Task: estimate the PBEsol ΔSCF on r²SCAN+rVV10 geometries result for a Zr atom (in C6H18N3Zr; bonded to 3 N, and to F and O of the surface) of reacted Zr(NMe2)4 (split into C6H18FN3Zr (with F from the slab, on O and Si) and C2H6N (on Si)) on α-cristobalite SiO2(101) surface with 4.9 F atoms per nm² (adsorption density 0.61 nm⁻²) (remark: not checked against measurements; other products may be lower; less sure for a transition metal in a compound).
Answer: core-level Zr 3d5/2 binding-energy shift relative to Zr bonded to 4 N in gaseous Zr(NMe2)4 2.21 eV

Task: estimate the ωB97X-D3(BJ) result for the gas-phase insertion pathway from W(CH3)6 + SiCl2 to W(SiCl2CH3)(CH3)5.
Answer: Hirshfeld atomic charge q(W) in the product 0.52 e and Hirshfeld atomic charge q(Si) in the product 0.26 e

Q: What does TASK on r²SCAN+rVV10 geometries give for a polar Pca2_1 HfO2(001) slab between the Ti faces of two TiN(111) electrodes shorted together (8 cation planes thick, rock-salt TiN strained to fit the film, abrupt single-domain model, polarization counted from cubic fluorite, with 1/2 O added and 1/2 H added for each outermost cation at its top interface, at the bottom electrode) (remark: the same calculation in r2SCAN+rVV10 missed its lab check; includes any change in the interface's bonding)?
A: The electron barrier change ΔΦn upon polarization switching (away from the electrode minus toward it) is -0.14 eV.

Q: What does LAK on r²SCAN geometries give for α-Ga2O3 (R-3c) with Ce on 1.56% of the Ga sites (6.5×10²⁰ cm⁻³) (periodic array of neutral dopants, at the undoped r2SCAN lattice, no spin-orbit coupling) (remark: the same calculation in HSE06 missed its lab check; dopant states pin the Fermi level, so the carrier count is an estimate)?
A: The rigid-band conductivity effective mass of the pure host at the same free-electron density is 0.288 m0 and the unscreened Drude plasma frequency of the pure host with equivalent rigid-band electron doping is 0.635 eV.

Task: estimate the DFT-HSE06 result for the boron–vacancy complex (B_C–V_Si) in 4H-silicon carbide (at the h site of Si and the k site of C, spin moment 0 μB in charge state +3 and 1 μB in charge state +2) (remark: it has rearranged away from the named sites; the spin is unsure; may be a broken-symmetry spin state; one charge is never the lowest (negative U); such barriers missed their lab check, and real ones can be far lower).
Answer: Eb,p (classical, CC diagram, q = +2 before capture) 0.05 eV and Marcus-theory energy barrier to hole capture, initial charge +2 0.07 eV

Q: What does r²SCAN+rVV10 give for an isolated slab with 8 metal-atom layers built from bulk P42/nmc Hf0.5Zr0.5O2 in the (112) orientation (orientation given in the axes of a 3.6 × 3.6 × 5.2 Å cell, Hf planes alternating with Zr planes, 5 H2O per surface, in-plane cell area 37 Å²) (remark: not checked against measurements; it may have no barrier to the lower form; some molecules are loosely bound and turn easily; sensitive to the arrangement of H; only metastable)?
A: The mean bond distance from O to its 3 nearest-neighbor cations at the surface where the vacuum level is higher is 2.07 Å, the avg. O Bader charge (bound to 3 cations, higher-E_vac face) is -1.30 e, the mean d(cation–OH) for OH bonded to 1 cation on the face with higher E_vac is 2.13 Å, the average Bader charge of OH bonded to 1 cation on the surface with the higher vacuum level is -0.69 e, the mean bond length of OH with 2 nearest-neighbour cations at the face of higher vacuum energy is 2.16 Å and the average partial charge (Bader) on OH attached to 2 cations on the face where the vacuum level is higher is -0.70 e.

Task: estimate the harmonic transition-state theory on RPBE//rev-vdW-DF2 result for the reaction NH3* → NH2* + H* on Ir(111) precovered with 1.9 (Cp) per nm² (1.61 nm² cell) (remark: the layer has a lower arrangement that the search missed; any barrier to entering the layer is left out).
Answer: log10(reaction probability per collision from the gas) at 300 °C, site blocking by the layer ignored -10.0

Q: What does r²SCAN+rVV10 give for polar Pca2₁ Hf0.5Zr0.5O2 containing Ca on 6.25% of cation sites together with compensating O-site vacancies on 3.12% of O sites ((111) thin film, in-plane biaxial strain -2%, one Hf15Zr15Ca2O62 quasirandom supercell, homogeneous ferroelectric switching with the path passing through the tetragonal polymorph) (remark: not checked against measurements; the tetragonal structure is distorted; the reversed state isn't stable)?
A: The barrier to reach the tetragonal phase is 19.1 meV per formula unit.

Task: estimate the r²SCAN+rVV10 result for a Si dangling bond (backed by three O) near the interface of SiO2 on Si0.75Ge0.25(001) strained to Si (3.6 Å into the amorphous SiO2 from interface 2, total charge 0, reaction: Si• + NH3 → Si-NH2 + H) (remark: one path at one site in one model; the bonds that change differ from those named; an end point may not be fully relaxed; the products have a lower arrangement; not checked against measurements).
Answer: reverse barrier 0.09 eV

Task: estimate the PBEsol on r²SCAN geometries result for interstitial N (0.9 Å outside the electrode's outer plane; nearest its centre are N at 0.0 Å, Pt at 2.0 Å and Pt at 2.0 Å) in a stack of amorphous HfO2 between Pt(111) electrodes (remark: atoms' shifts narrowly missed their lab check; one small model of the interface; the stack has a lower, rebuilt form).
Answer: initial-state Pt 4f core-level shift (CLS) in binding energy due to the defect for a single atom at 3.7 Å from its centre (higher in value of 2 inequivalent sites there) 0.00 eV and initial-state contribution to the defect-induced O 1s binding-energy shift of an atom 3.8 Å from the defect's center 0.00 eV

Q: What does DFT-r2SCAN give for an O atom (of a hydroxyl; neighbours Ga at 1.89 Å (which has 5 O), Zn at 1.95 Å (4 O); H at 0.968 Å; 0.97 Å from the defect) at interstitial H (charge +1; as a hydroxyl; nearest metals Zn at 2.4 Å, Ga at 2.4 Å, Ga at 2.6 Å, Zn at 2.6 Å and Ga at 2.8 Å) in amorphous Ga-Zn oxide (Ga:Zn = 2:1) (remark: not checked against measurements; a learned potential made the glass; includes a lasting rearrangement of the glass; without the cell's charged background, about 0.2 eV higher per unit of positive charge; with the core hole its sign may differ)?
A: The O 1s BE shift (initial state only) vs. mean O BE of the defect-free film is 0.30 eV and the change in the atom's initial-state O 1s binding energy on introducing the defect is 1.01 eV.

Task: estimate the DFT-r2SCAN result for an O atom (bonded to 2 In and 2 Ga; 3.47 Å from the defect) at an O vacancy with one H 3.9 Å away (charge -1; as H on metal; the missing O was bonded to 1 In, 2 Ga and 1 Zn; the metals nearest to the vacant site are Ga at 1.8 Å, In at 2.0 Å, In at 2.2 Å, Zn at 2.5 Å and In at 3.2 Å) in amorphous oxide with a metal composition of In:Ga:Zn = 1:2:1 (remark: not checked against measurements; a learned potential made the glass; the structure isn't a minimum in HSE06; metals trap two of the electrons, and in HSE06 such forms are almost never as stable as charge +1; without the cell's charged background, about 0.2 eV higher per unit of positive charge; with the core hole its sign may differ).
Answer: O 1s BE shift (initial state only) vs. mean O BE of the defect-free film -0.26 eV and change in the atom's initial-state O 1s binding energy on introducing the defect -0.22 eV

Task: estimate the PW6B95-D3(BJ)//ωB97X-D3(BJ) result for the gas-phase insertion Mo((CH3)3CN)2Cl2 + SiF2 → Mo((CH3)3CN)2(SiClF2)Cl (remark: the same calculation in ωB97M-V missed its lab check on transition metals' reaction enthalpies).
Answer: enthalpy of reaction at 298 K -153.4 kJ/mol

Q: What does DFT-PBEsol give for the band of the antisymmetric Si-H stretch of SiH2 bonded to Si (one mode per cell) at the reacting site after the step Si2H6(g) → Si2H5* + H* (at the two atoms of one dimer (bare Si and bare Si)) on clean Si0.75Ge0.25(001)-2×1 (2.4 nm² cell) (remark: not checked against measurements; the product may have lower forms)?
A: The out-of-plane IR intensity per cell is 14 km/mol.

Q: What does r²SCAN+rVV10 give for a surface Hf atom (bonded to 3 O, 4 F and H; 2.2 Å below the adsorbate-free surface's top heavy atom) beside intact adsorbed Si2H6 on HfO2(-111) (monoclinic, fluorinated, F coverage 18.3 nm⁻²) (adsorption density 0.76 nm⁻²) (remark: the surface is metastable, as it has a lower form)?
A: The minimum Hf–O bond length is 1.96 Å, the longest Hf–O bond length is 2.25 Å, the minimum Hf–F bond length is 2.03 Å, the longest Hf–F bond length is 2.37 Å and the hafnium–hydrogen bond length is 2.27 Å.

Task: estimate the rev-vdW-DF2 on r²SCAN+rVV10 geometries result for the reaction Si-N + HBr → Si-Br + H-N of one molecule with one Si-N bond in amorphous-phase Si4O5N2 (for one 1.62 Å Si–N bond chosen for its low-energy transition state, attacked Si coordinated by 4 N, leaving N by 2 Si, Si–N–Si angle 142°) (remark: barely checked against measurements; a learned potential made the glass; probably about 0.2 eV too low, to judge by coupled cluster on molecules; the highest of 2 saddles; the attacked bond doesn't fully break).
Answer: barrier height ΔE‡ relative to the infinitely separated molecule and glass -0.17 eV and transition-state energy above the molecule's lowest state beside the bond 0.22 eV

Q: What does rev-vdW-DF2 on r²SCAN+rVV10 geometries give for a single F atom on a pristine freestanding 1H-MoS2 monolayer (remark: barely checked against measurements)?
A: The energy required to remove the atom from its most stable site to the free-atom state is 1.73 eV and the deepest-site binding energy relative to ½ F2 (negative if favourable) is -0.55 eV.

Q: What does ωB97M-V//ωB97X-D3(BJ) give for the gas-phase dissociation Ti(MeCp)H3⁻ → TiH3 + MeCp⁻ (remark: not checked against measurements; unsure, as CCSD(T) disagrees)?
A: The energy change on dissociation at 0 K is 3.39 eV.

Q: What does r²SCAN on r²SCAN+rVV10 geometries give for a surface Pt atom (bonded to 9 Pt, and to Cl of the adsorbate; level with the adsorbate-free surface's top heavy atom; one of 4 alike) beside the adsorbed product of the step AlCl3 → AlCl2* + Cl* on uncovered (111) face of platinum (adsorption density 0.94 nm⁻²) (remark: the program warned about the relaxation's electronic state; the product may have lower forms)?
A: The ground-state Bader charge of Pt is 0.05 e, the Bader charge on Pt in the core-hole state, including the charge of the hole is 0.10 e and the full span of initial-state Pt 4f7/2 XPS shifts within the set of like atoms (highest − lowest) is 0.05 eV.

Q: What does DD-PBE0 on HSE06 geometries give for Ni on Ge's site in rutile GeO2 (space group P42/mnm) (charge -2, spin 1, about D2h symmetry, nucleus: Ni with 6 O at 1.99 to 2.01 Å, part of the defect and with the most spin) (remark: transition-metal guests' couplings missed their lab check; the orbital term is left out, and may be large)?
A: The b(⁶¹Ni) (A∥ = a_iso + 2b) is -3.17 MHz.

Task: estimate the LAK on r²SCAN geometries result for Se-doped AlSb (F-43m, 6.25% of Sb sites substituted, 1.1×10²¹ cm⁻³) (periodic doping, neutral charge state, lattice vectors held at pristine r2SCAN+rVV10 values, SOC off) (remark: not checked against measurements).
Answer: calculated Eg (undoped host) 1.645 eV

Task: estimate the DFT-r2SCAN result for an O atom (bonded to 2 In and 2 Zn; 2.93 Å from the defect) at interstitial H (charge +1; as a hydroxyl; nearest metals Zn at 2.3 Å, Zn at 2.4 Å, In at 2.7 Å, Zn at 2.9 Å and In at 2.9 Å) in amorphous indium zinc oxide with an atomic In:Zn ratio of 2:1 (remark: not checked against measurements; a learned potential made the glass; without the cell's charged background, about 0.2 eV higher per unit of positive charge; with the core hole its sign may differ).
Answer: O 1s BE shift (initial state only) vs. mean O BE of the defect-free film -0.14 eV and change in the atom's initial-state O 1s binding energy on introducing the defect 0.01 eV

Task: estimate the RPBE on r²SCAN geometries result for vacancy-mediated migration of tantalum in titanium monosilicide (TiSi) (space group Pnma, #62) (substituting for Ti, with an Ti vacancy partner, cell setting b < c < a) (remark: not checked against measurements; activation energies built on it missed their lab check).
Answer: migration energy along [010] 3.79 eV, upper bound on the barrier to 3D long-range migration, Em 4.19 eV and highest saddle-point energy for solute jumps, relative to the most stable solute–vacancy pair 3.79 eV

Task: estimate the r²SCAN+rVV10//rev-vdW-DF2 result for the reaction Si2H6* → SiH3SiH2* + H* on Ni-terminated δ-Ni2Si(100) (axes b < a < c) precovered with 2.9 PF3 per nm² (surface cell area 1.05 nm²) (remark: the same calculation in rev-vdW-DF2 missed its lab check on clean surfaces' barriers; the layer rearranges into a higher form than its reference, and a lower one may exist).
Answer: Ea of the reverse step, with the products adsorbed apart as the reference 0.19 eV, transition-state energy relative to the gas-phase reactant -3.07 eV and ΔETS relative to the clean surface (gas-phase reference for both) 0.37 eV